According to r²SCAN, La2YPdPt2Sn3 in Amm2 has a reflectance (450 nm) of 48 %, a reflectance (550 nm) of 48 %, a reflectance (633 nm) of 56 % and a reflectance (650 nm) of 57 %.
According to r²SCAN+rVV10, As4Te3 in R-3m has a reflectance (450 nm) of 81 %, a reflectance (550 nm) of 80 %, a reflectance (633 nm) of 76 % and a reflectance (650 nm) of 76 %.